When a pair of substitutional tungsten (replacing molybdenum) and interstitial nitrogen atoms in molybdenum (Mo) (Im3̄m) (108-site supercell, 4.85 Å apart, sharing 1 host neighbour, N beside 6 Mo) is calculated with r2SCAN, the shortest N-Mo distance is 1.94 Å.